First-principles data

r2SCAN on r2SCAN+rVV10 geometries predicts that a surface O atom (bonded to Hf, and to C of the adsorbate; 0.9 Å above the adsorbate-free surface's top heavy atom) beside intact adsorbed CO2 on hydroxylated monoclinic HfO2(001), with 7.6 bridging OH per nm² (coverage 0.95 per nm²) (remark: a bond of the surface opens) has an initial-state Bader charge of O (no core hole) of -1.23 e and a Bader charge of O with the core hole (hole charge included) of -0.70 e.

r2SCAN on r2SCAN+rVV10 geometries gives a surface O atom (bonded to Si, and to Cu of the adsorbate; 0.4 Å below the adsorbate-free surface's top heavy atom) beside the adsorbed product of the step O-Cu(hfac)* + HCOOH → O-Cu(O2CH)* + Hhfac (earlier: Cu(hfac)2 binds at O-H and loses hfac as Hhfac) on α-cristobalite SiO2(101) with 4.9 single silanols per nm² (coverage 0.61 per nm²) (remark: the product may have lower forms) an initial-state Bader charge of O (no core hole) of -1.44 e and a Bader charge of O with the core hole (hole charge included) of -0.83 e.

r2SCAN on r2SCAN+rVV10 geometries predicts that a surface O atom (bonded to H and 2 La, and to In of the adsorbate; donating an H bond to O; 0.2 Å above the adsorbate-free surface's top heavy atom) beside the adsorbed product of the step O-H* + InMe3 → O-InMe2* + CH4 on hydroxylated hexagonal La2O3(0001) surface at a coverage of 10.0 OH nm⁻² (coverage = 0.83/nm2) (remark: one of several forms of this termination; the surface is metastable, as it has a lower form; the product may have lower forms) has an initial-state Bader charge of O (no core hole) of -1.38 e.

DFT (r2SCAN) predicts that a Ti–Be defect pair (TiGa–BeGa) in monoclinic gallium oxide (defect charge 0, Ga sites with CN = 4 (host Ga–O 1.84–1.87 Å) and CN = 6 (host Ga–O 1.94–2.08 Å)) has a net atomic charge from Bader analysis for one O atom 2.9 Å from the center of the defect of -1.42 e, an average Bader charge of 2 O atoms 3.1 Å from the defect center of -1.31 e, a net atomic charge from Bader analysis for one Ga atom 3.8 Å from the center of the defect of 1.91 e, a net atomic charge from Bader analysis for one O atom 3.8 Å from the center of the defect of -1.31 e, a net atomic charge from Bader analysis for one Ga atom 3.9 Å from the center of the defect of 1.91 e and a net atomic charge from Bader analysis for one Ga atom 4.1 Å from the center of the defect of 1.99 e.